| crystal | theory | remark | log10 of the rate constant in cm³ molecule⁻¹ s⁻¹ (100 °C, high-pressure limit) | log10 of the rate constant in cm³ molecule⁻¹ s⁻¹ (200 °C, high-pressure limit) | log10 of the rate constant in cm³ molecule⁻¹ s⁻¹ (300 °C, high-pressure limit) | log10 of the rate constant in cm³ molecule⁻¹ s⁻¹ (400 °C, high-pressure limit) |
|---|---|---|---|---|---|---|
| gas-phase abstraction Co(EtCp)2 + H → Co(cyclo[C(CHCH3)CHCHCHCH])(EtCp) + H2 | transition-state theory with Eckart tunneling on PBE0-D3(BJ)//ωB97X-D3(BJ) | not checked against measurements | -11.0 | -10.9 | -10.8 | -10.7 |